Simulation summary

Ta-Cu-Au compound Ta₈CuAu₃ (space group No. 123), (113) slab by r2SCAN -> surface energy 2.16 J/m^2
lithium chromium fluoride LiCrF₆ (space group No. 33), (211) slab by r2SCAN+U+rVV10 (remark: perhaps lowered by a distortion) -> surface energy 0.28 J/m^2